Simulation summary

DFT (PBEsol) run on Mg3Mn2O5 [C2/m], neutral O vacancy (next to 2 Mg and 4 Mn), calculated in a cell of 30 atoms (remark: not the ground state) finished: mean outward shift of the defect site's first shell of neighbours = -0.028 Å, largest shift of a host atom = 0.076 Å
SevenNet-l3i5 (machine-learned potential) run on Al4N3P [Pm], neutral N on the P site, biaxially strained by +1.5% in the (001) plane (ordered-cell indices), supercell of 32 atoms, chemical potentials of the pure elements finished: defect formation energy = -2.31 eV
DFT (PBEsol) run on NiO, thin (001)-oriented layer, thickness of about 8 Å, with substitution of the outermost Ni by Cd finished: density of states within about 0.2 eV of the Fermi level = 0.478 states/eV per atom
DFT (PBEsol) run on TiWO5 [Pmn21], (100) surface, 9.4 Å film finished: ionization potential = 6.52 eV
r2SCAN+D4 run on InGaAs2 [P3m1], (11-20) slab, 6.3 Å thick (remark: doubtful: it includes the strain energy of another functional's geometry) finished: surface energy = 0.65 J/m²
r2SCAN meta-GGA run on CaZnBiF [P4/nmm], neutral native Bi interstitial, 32-atom cell, chemical potentials of the pure elements (remark: doubtful) finished: defect formation energy = 3.32 eV
HSE06@PBE run on AlOCl [Pmmn], free-standing 2D crystal, number of layers: 1 finished: electron affinity = 1.36 eV
vdW-DF-C09 run on MgZnO2 [Cm], neutral Mg vacancy (site 2 of 3), calculated in a cell of 36 atoms finished: net spin moment of the cell = 2 μB, largest spin moment on one atom = 0.339 μB